- Mn3Ni0.5Cu0.5N (Pm-3m), configurationally random alloy: DFT (r2SCAN) average Mn–Ni nearest-neighbor distance 2.74 Å, average Mn–Cu nearest-neighbor distance 2.78 Å
- ZrxSc1−xGe2 (x = 0.5) (Cmcm), configurationally random alloy: DFT (r2SCAN) average Zr–Ge nearest-neighbor distance 2.90 Å, average Sc–Ge nearest-neighbor distance 2.90 Å
- Ta2V0.75Ni0.25O6 (P42/mnm), configurationally random alloy: r²SCAN+U average V–O nearest-neighbor distance 2.12 Å, average Ni–O nearest-neighbor distance 2.09 Å
- CaCuAuSi2 (I4/mmm), random alloy: DFT (r2SCAN) average Cu–Si nearest-neighbor distance 2.44 Å, average Au–Si nearest-neighbor distance 2.53 Å
- ZnxMg1−xGeAs2 (x = 0.875) (I-42d), configurationally random alloy: DFT (r2SCAN) average Zn–As nearest-neighbor distance 2.46 Å, average Mg–As nearest-neighbor distance 2.56 Å
- (LaxY1−x)2BiO2 (x = 0.25) (I4/mmm), configurationally random alloy: DFT (r2SCAN) average La–O nearest-neighbor distance 2.37 Å, average Y–O nearest-neighbor distance 2.23 Å
- (CoxRh1−x)2Si (x = 0.75) (Pnma), configurationally random alloy: DFT (r2SCAN) mean separation between nearest-neighbor cobalt atoms 2.62 Å, average Co–Rh nearest-neighbor distance 2.67 Å, average Co–Si nearest-neighbor distance 2.44 Å, mean separation between nearest-neighbor rhodium atoms 2.72 Å, average Rh–Si nearest-neighbor distance 2.49 Å
- (AgxCu1−x)2ZnSnS4 (x = 0.2335) (I-42m), configurationally random alloy: DFT (r2SCAN) average Ag–S nearest-neighbor distance 2.51 Å, average Cu–S nearest-neighbor distance 2.30 Å
- CoxRh1−xAl (x = 0.233) (Pm-3m), configurationally random alloy: DFT (r2SCAN) average Co–Al nearest-neighbor distance 2.52 Å, average Rh–Al nearest-neighbor distance 2.57 Å
- CdS1−xTex (x = 0.5) (P63mc), configurationally random alloy: r²SCAN+rVV10 average Cd–S nearest-neighbor distance 2.57 Å, average Cd–Te nearest-neighbor distance 2.80 Å
- AgIn(Te1−xSx)2 (x = 0.75) (I-42d), configurationally random alloy: r²SCAN+rVV10 average Ag–Te nearest-neighbor distance 2.79 Å, average Ag–S nearest-neighbor distance 2.55 Å, average In–Te nearest-neighbor distance 2.76 Å, average In–S nearest-neighbor distance 2.49 Å
- Cd0.875V0.125S (P63mc), random alloy: r²SCAN+rVV10 average Cd–S nearest-neighbor distance 2.54 Å, average V–S nearest-neighbor distance 2.41 Å